Computed values

formula  space group  case  method  remark  result
WMn2B2  Amm2  -  r2SCAN  -  formation energy -0.33 eV/atom
CdI2-type HfTe2  -  -  rev-vdW-DF2  -  magnetic moment 0.00 μB/atom
MgMnRhSn  I-4m2  -  r2SCAN  -  density 7.53 g/cm³; cohesive energy 3.77 eV/atom; states at Fermi level 0.241 per eV per atom
ScTi3Co3Pd9  P-3m1  -  r2SCAN  -  shear modulus 80 GPa; Young's modulus 210 GPa
V2AgAl  P4/nmm  -  r2SCAN  -  formation energy -0.16 eV/atom
MnInO(AsO4)  Pnma  -  r²SCAN+U+rVV10  -  largest atomic moment 4.24 μB; magnetisation 0.00 T; lead of parallel spins over the best other order -9 meV per magnetic atom
YMgTiN3  Pnma  -  r2SCAN  -  magnetic moment 0.00 μB/atom
Pd3Te2  Ia-3d  -  r2SCAN  -  formation energy -0.21 eV/atom
B2S3  I213  (100) surface  r2SCAN  -  ionization potential 6.13 eV
LiPb4MnTa5S11  P3m1  -  r²SCAN+rVV10  -  formation energy -1.09 eV/atom
CoSbO3  P21/c  -  r²SCAN+U+rVV10  -  formation energy -1.46 eV/atom
Ba2Sr5Ta4V2O21  R32  -  r2SCAN  the magnetic order is undecided  magnetic moment 0.06 μB/atom
Zr2Nb6Fe11  P-6m2  (10-12) surface  r2SCAN  -  surface energy 2.62 J/m2
Fe4Ni3PtSi16  P4/mmm  -  r2SCAN  -  volume 13.1 Å³/atom
BaIr5B3  P4/nbm  -  r2SCAN  -  theoretical band gap 0.00 eV
LiZn2InTe4  I-4  -  HSE06  -  theoretical band gap 1.85 eV